Compound  Case  Theory  Remark  Result
OH/H-terminated GaAs(110), with one OH per surface Ga and one H per surface As  reaction O-H* + Hf(NMe2)4 → O-Hf(NMe2)3* + HNMe2 (first ligand exchange), 1.35 nm² cell  rev-vdW-DF2//r²SCAN+rVV10  not checked against measurements  adsorption energy before reaction (negative if bound) -1.06 eV; reaction energy (from the separated reactants to the separated products) -1.22 eV; reaction energy (from the separated reactants to the adsorbed products, before desorption) -1.81 eV; desorption energy of the gaseous product 0.59 eV
H/Si(100)-(2×1) with one H at each end of every dimer  reaction Si-H* + ZrCl4 → Si-Cl* + ZrHCl3 (ligand's swap with surface hydrogen), 1.18 nm² cell  RPBE//r²SCAN+rVV10  not checked against measurements  adsorption energy before reaction (negative if bound) 0.41 eV; reaction energy (from the separated reactants to the separated products) 1.23 eV; reaction energy (from the separated reactants to the adsorbed products, before desorption) 1.44 eV; desorption energy of the gaseous product -0.21 eV
OH-covered a-SiO2 with 4.1 OH sites per nm²  reaction O-H* + SiH3(NiPr2) → O-SiH2(NiPr2)* + H2 (first ligand exchange), 1.45 nm² cell  rev-vdW-DF2//r²SCAN+rVV10  not checked against measurements; one patch of a glass that a learned potential made  adsorption energy before reaction (negative if bound) -0.91 eV; reaction energy (from the separated reactants to the separated products) -1.61 eV; reaction energy (from the separated reactants to the separated products, at the best site found) -1.73 eV; reaction energy (from the separated reactants to the adsorbed products, before desorption) -1.37 eV
bare monoclinic HfO2(001)  etch step Br2(g) → Br (on 1 Hf and 1 O) + Br (on 2 Hf) (Br2 breaking its Br-Br bond), 1.06 nm² cell  r²SCAN+rVV10  not checked against measurements; the surface is metastable, as it has a lower form  adsorption energy before reaction (negative if bound) -1.65 eV; reaction energy (from the separated reactants to the product) -1.61 eV
otherwise hydrogen-covered germanium (001)-(2×1) surface  reaction AsH2C(CH3)3(g) → AsHC(CH3)3* + H* (dissociative adsorption) at the two atoms of one dimer (bare Ge and bare Ge), 2.56 nm² cell  RPBE//r²SCAN+rVV10  not checked against measurements  adsorption energy before reaction (negative if bound) -0.20 eV; reaction energy (from the separated reactants to the product) -0.84 eV
Si(001)-2x1:Cl  reaction Si2H6(g) + Cl* → SiH3* + SiH3Cl(g) (exchange with a surface group; the two bonds swap partners) at a surface Ge atom next to Si, 2.36 nm² cell  r²SCAN+rVV10  not checked against measurements  adsorption energy before reaction (negative if bound) -0.23 eV; reaction energy (from the separated reactants to the separated products) -0.68 eV; reaction energy (from the separated reactants to the adsorbed products, before desorption) -0.56 eV
β-Si3N4(0001) with surface group densities of 6.0 nm⁻² for OH and 6.0 nm⁻² for NH  etch step (*N)2(*NH)SiF + HCl(g) → (*N)(*NH)SiClF + *NH (HCl breaking the Si-N back bond (to *N)), 1.50 nm² cell  RPBE//r²SCAN+rVV10  not checked against measurements; the surface is metastable, as it has a lower form  adsorption energy before reaction (negative if bound) 0.03 eV; reaction energy (from the separated reactants to the product) 1.71 eV; reaction energy (from the separated reactants to the product, at the best site found) 0.97 eV
otherwise H-covered 4H-SiC(000-1)  reaction C2H4(g) → C2H4* (addition to dangling bonds; one C atom bonds to the bare site) at a bare C atom, a neighbouring C bears H, 0.98 nm² cell  RPBE//r²SCAN+rVV10  not checked against measurements  adsorption energy before reaction (negative if bound) 0.15 eV; reaction energy (from the separated reactants to the product) -0.11 eV
(0001) LaF3 surface  ligand transfer F* + SiCl4 → Cl* + SiFCl3, which hands Cl to a top La atom (originally bonded to 9 F; already with 2 Cl in place of as many F), 1.33 nm² cell  r²SCAN+rVV10  not checked against measurements  adsorption energy before reaction (negative if bound) -0.65 eV
fluorinated bixbyite In2O3(111), with 3.4 F per nm²  ligand transfer F* + Al(CH3)3 → CH3* + AlF(CH3)2, which hands CH3 to a top In atom (originally bonded to 3 O and 3 F), 1.78 nm² cell  RPBE//r²SCAN+rVV10  not checked against measurements  adsorption energy before reaction (negative if bound) -0.25 eV; reaction energy (from the separated reactants to the separated products) -0.03 eV; reaction energy (from the separated reactants to the adsorbed products, before desorption) -1.20 eV; desorption energy of the gaseous product 1.17 eV
clean α-Al2O3(0001)  etch step NF3(g) → F (on 1 Al) + NF2 (on 1 O) (NF3 breaking its N-F bond), 1.37 nm² cell  r²SCAN+rVV10  not checked against measurements  adsorption energy before reaction (negative if bound) -0.60 eV; reaction energy (from the separated reactants to the product) -2.00 eV